Calculated properties

[MACE-MPA-0 (machine-learned potential)] SrIrBN (space group P4/nmm): volume = 14.4 Å³ per atom
[r2SCAN] MnSb2O6 (space group P-31m), (11-20) surface, 7.8 Å film: ionization energy = 6.14 eV
[r2SCAN] hcp Fe (space group P63/mmc), silver substitutional, 1 out of 36: lattice constant a = 2.538 Å, lattice constant c = 4.405 Å, change in volume per atom = 24.57 %
[rVV10] orthorhombic SiSe2, substitutional molybdenum impurity at the silicon site, 1 out of 12: substitution energy = 1.46 eV
[r2SCAN+SOC] La5Pb3C (space group P63/mcm), substitutional phosphorus impurity at the carbon site, 1 out of 4: density of states within about 0.4 eV of the Fermi level = 0.704 states/eV per atom
[MS-PBEl] Sc2InS, thin (11-20)-oriented layer, around 9 Å in thickness, indices relative to the ordered structure's axes: density of states within about 0.2 eV of the Fermi level = 0.691 states/eV per atom
[PBEsol] CsRbBr2F2 (space group I4mm): shear modulus (Hill average) = 7.63 GPa, Young's modulus (Hill average) = 20.32 GPa, elastic constant C11 = 27.42 GPa, elastic constant C12 = 12.72 GPa, elastic constant C13 = 12.96 GPa
[r2SCAN] CrPt5 (space group P4/mmm), (110) surface, 3.8 Å film: density of states within about 0.2 eV of the Fermi level = 1.136 states/eV per atom, spin polarisation near the Fermi level = 19.87 %, largest spin moment on one atom = 3.649 μB
[r2SCAN] Cr2Co (space group I4/mmm): lattice constant a = 2.423 Å, lattice constant c = 11.12 Å, density = 8.286 g/cm³, mean distance to the nearest neighbour = 2.423 Å, shortest distance between two atoms = 2.423 Å
[PBEsol] BeZnTe2 (space group Cm) (remark: doubtful): electron effective mass = 0.29 electron masses
[PBEsol] MgPd2Ga (space group Fm-3m), substitutional aluminum impurity at the magnesium site, 1 out of 8: substitution energy = -0.27 eV
[HSE06] NbSi7C8 (space group P-4m2), neutral Si vacancy (site 3 of 3), 64-atom cell, from the pure elements (remark: doubtful: it includes the strain energy of another functional's geometry): formation energy = 4.56 eV
[PBEsol] Pt13Ni3 (space group Amm2), neutral nickel vacancy (next to 1 Ni and 11 Pt), 32-atom supercell: density of states within about 0.4 eV of the Fermi level = 1.492 states/eV per atom, spin polarisation near the Fermi level = -18.11 %, net spin moment of the cell = 8.568 μB, largest spin moment on one atom = 0.858 μB
[HSE03+SOC] CaMgLa2 (space group P4/mmm), (110) face, t_film = 11.3 Å (remark: doubtful: it includes the strain energy of another functional's geometry): surface energy = 0.70 J/m²
[r2SCAN] SrLa5Au6 (space group C2/m), Pt substituting for Au (next to 6 Au, 6 La and 2 Sr), 1 in 18: lattice constant a = 5.343 Å, lattice constant b = 16.04 Å, lattice constant c = 7.514 Å, mean distance from the doped site to its 14 nearest neighbours = 3.496 Å, change in volume per atom = -0.501 %
[BEEF-vdW] TiTa6Nb2 (space group P-3m1), (0001) face, t_film = 17.0 Å: calculated band gap = 0.00 eV
[LAK] MgHg3Te4 (space group Pmn21), neutral tellurium antisite on the mercury site (site 2 of 2), pure-element reservoirs, 32-atom supercell (remark: doubtful: it includes the strain energy of another functional's geometry): formation energy = 1.55 eV
[HSE06] Y5Zr3N8 (space group R-3m), substitutional bismuth impurity at the zirconium site, 1 out of 6: density of states within about 0.4 eV of the Fermi level = 0.158 states/eV per atom
[LDA] InSbTe4 (space group C2/m), (010) face, t_film = 8.6 Å: density of states within about 0.2 eV of the Fermi level = 0.557 states/eV per atom
[r2SCAN+rVV10] CaAuIn (space group Pnma), Pb substituting for In, 25% Pb: density of states within about 0.4 eV of the Fermi level = 0.427 states/eV per atom
[HSE06] BaZrAs2O8 (space group C2/m), substitutional tin impurity at the arsenic site, 1 out of 8 (remark: doubtful: two programs disagree under PBEsol): substitution energy = 2.76 eV
[r2SCAN] CsRbMn2Br6 (space group P-6m2) (remark: not the ground state): formation energy = -1.71 eV per atom
[r2SCAN+rVV10] TiV2MoO10 (space group P4), neutral Cu interstitial, 28-atom cell, from the pure elements (remark: doubtful: it includes the strain energy of another functional's geometry): formation energy = 0.41 eV
[LDA] Ga7AlN5As3 (space group Cm), neutral gallium antisite on the arsenic site (site 1 of 3), 32-atom supercell: density of states within about 0.4 eV of the Fermi level = 0.100 states/eV per atom